Calculated properties

* bare Cu(100) slab, C atom (bonded to 3 H and Si; one of 2 alike) of intact adsorbed SiMe2(NMe2)2, surface coverage 0.99 nm⁻²: r2SCAN+rVV10 min. C-H bond distance 1.09 Å, max. C-H bond distance 1.10 Å, C-Si bond distance 1.85 Å, perpendicular height above the outermost heavy atom of the adsorbate-free substrate 3.2 Å
* bare β-Si3N4(0001), C atom (bonded to 3 H and N; C-N 1.49 Å) of intact adsorbed Zr(NEtMe)4, coverage 0.67 per nm²: r2SCAN+rVV10 (remark: the surface is metastable, as it has a lower form; partly dissociated, with a bond stretched by over 18%) min. C-H bond distance 1.08 Å, max. C-H bond distance 1.09 Å, perpendicular height above the outermost heavy atom of the adsorbate-free substrate 1.7 Å
* OH-terminated amorphous HfO2 (6.7 OH nm⁻²), C atom (bonded to 3 H and C; one of 3 alike) of intact adsorbed tBuOH, surface coverage 0.84 nm⁻²: r2SCAN+rVV10 (remark: one small patch, and a learned potential made the glass) min. C-H bond distance 1.09 Å, max. C-H bond distance 1.10 Å, bonded C–C distance 1.52 Å, perpendicular height above the outermost heavy atom of the adsorbate-free substrate -0.5 Å